Computed values

r²SCAN gives Pb replacing In (site 1 of 2) in InSb-IV (Cmcm, #63) (1 in 12) (remark: doubtful) a density of states N(E) averaged over approximately EF ± 0.4 eV of 0.313 states/eV per atom. optPBE-vdW predicts that Te replacing Sb (next to 5 In and 1 Sb) in In3AsSb2 (C2/m, #12) (1 in 8) has a density of states N(E) averaged over approximately EF ± 0.4 eV of 0.421 states/eV per atom. GGA-PBEsol predicts that a Ge2SbTe4(110) slab (C2/m, #12) (7.8 Å film) has a density of states N(E) averaged over approximately EF ± 0.2 eV of 0.416 states/eV per atom. PET-OMat-S (machine-learned potential) gives a neutral Nb monovacancy (site 2 of 2) in Nb-W-Co compound Nb2WCo9 (R3m, #160) (36-atom cell, from the pure elements) a defect formation energy of 4.08 eV. GGA-PBEsol gives the Ag-Au-In compound Ag2Au3In (C2, #5) a volume per atom of 17.5 Å³/atom. r²SCAN gives C replacing P (6-fold site) in titanium cobalt phosphide (TiCo6P4) (P-6m2, #187) (1 in 12) a substitutional energy of 2.51 eV. GGA-PBEsol gives calcium niobium oxide (CaNbO3) (R3c, #161) a volume per atom of 12.3 Å³/atom. HSE gives a neutral Sc monovacancy in Sc-Ta-Fe compound ScTaFe4 (F-43m, #216) (24-atom cell) a density of states N(E) averaged over approximately EF ± 0.4 eV of 0.369 states/eV per atom, a spin polarisation of the electronic states near the Fermi level of 3.78 %, a total spin magnetic moment of the cell of 29.64 μB and a maximum site-projected spin moment of 2.869 μB. PBEsol+D3(BJ) predicts that the (11-20) surface plane of cesium potassium cadmium phosphide (CsKCd2P2) (P-3m1, #164) (6.6 Å film) has a computed direct band gap of 0.603 eV. r²SCAN+SOC predicts that the (11-20) surface of KZrTe2 (R3m) (8.1 Å film) has a density of states N(E) averaged over approximately EF ± 0.2 eV of 0.603 states/eV per atom. r²SCAN predicts that a neutral Ga-on-Sb antisite defect (site 2 of 6) in ordered In0.125Ga0.875Sb (Pmm2, #25) (32-atom cell, from the pure elements) has a defect formation energy of 1.21 eV. GGA-PBEsol predicts that a EuHBr(100) slab (P4/nmm, #129) (8.1 Å film) has a valence band maximum below the vacuum level of 2.52 eV. GGA-PBEsol predicts that Mg replacing Ag (4-fold site) in barium silver bismuth phosphide (BaAg2BiP) (P4/nmm, #129) (1 in 16) has a density of states N(E) averaged over approximately EF ± 0.4 eV of 0.227 states/eV per atom. SCAN+rVV10 predicts that RbLiZnSe2 (I-4m2) has a volume per atom of 23.8 Å³/atom. GGA-PBEsol predicts that Ti4NbN4 (I4/m) has a frequency of the lowest Γ-point optical mode (negative values denote imaginary frequencies) of 204.0 cm^-1. DFT-LDA predicts that a two-dimensional crystal of 4H-AgI (3 layers) has an electron affinity (EA) of 4.35 eV. r²SCAN predicts that a (010) film of MnPdTe4 (about 8 Å thick ({11-20} on the underlying hexagonal axes), with Ni for the outermost Mn) has a net magnetic moment μ of 0.26 μB/atom. GGA-PBEsol gives a neutral Zn-on-In antisite in Ti4ZnInN2 (P-6m2) (32-atom cell) a density of states N(E) averaged over approximately EF ± 0.4 eV of 0.478 states/eV per atom. GGA-PBEsol gives a neutral Se monovacancy (next to 1 Mn and 2 Sn) in a sheet of manganese tin selenide (MnSnSe4) (36-atom cell) a vacuum work function of 5.29 eV. GGA-PBEsol predicts that the (11-20) surface plane of scandium indium selenide (ScInSe2) (R3m, #160) (3.8 Å film) has a valence band maximum below the vacuum level of 5.36 eV. rSCAN predicts that Mo4Ta2B3C (Amm2, #38) (remark: doubtful: it includes the strain energy of another functional's geometry) has a TaMo2B2–TaMo2C2 mixing energy (P4/mbm endmembers as reference) of 42.35 meV/atom. HSE gives the (100) surface of Sr2CdSb2 (Cmc21) (9.5 Å film) an electron affinity (EA) of 3.02 eV. HSE gives a neutral In-on-Ti antisite in TiRuRhIn (F-43m) (32-atom cell, from the pure elements) (remark: doubtful: it includes the strain energy of another functional's geometry) a defect formation energy of 1.83 eV. HSE predicts that the (101) surface plane of Zr-Ru compound Zr4Ru (I4/m, #87) (12.1 Å film) has a vacuum work function of 3.14 eV. MS0 gives a neutral Bi-on-Se antisite defect in bismuth selenide (Bi2Se3) (R-3c, #167) (30-atom cell, Se-rich) (remark: doubtful: it includes the strain energy of another functional's geometry) a defect formation energy of 2.48 eV. PET-OMAD-S (machine-learned potential) predicts that the (11-20) surface plane of rubidium lead thallium bromide (RbPbTlBr6) (P312, #149) (3.8 Å film) has a surface energy per unit area of 0.11 J/m². SCAN+rVV10 gives the (001) surface of ZnAs2 (P43212) (4.8 Å film) an electron affinity (EA) of 3.58 eV. r²SCAN+SOC predicts that the (11-20) surface plane of potassium sodium copper telluride (KNaCu2Te2) (P-3m1, #164) (4.4 Å film) (remark: doubtful: it includes the strain energy of another functional's geometry) has a surface energy per unit area of 0.41 J/m². r²SCAN predicts that a (001)-oriented film of Rb (about 11 Å thick, with Cs for the outermost Rb) has a vacuum work function of 2.03 eV. rVV10 gives a two-dimensional crystal of ordered InSe0.5S0.5 (Imm2, #44) (2 layers) a valence band maximum below the vacuum level of 5.97 eV. HSE gives Cl replacing I (1-fold site) in silver thallium iodide (AgTl2I3) (R-3, #148) (1 in 18) a substitutional energy of -0.35 eV. HISS gives the (11-20) surface plane of Ba-Pt-Ga compound Ba2PtGa (R3m, #160) (6.7 Å film) a density of states N(E) averaged over approximately EF ± 0.2 eV of 0.832 states/eV per atom.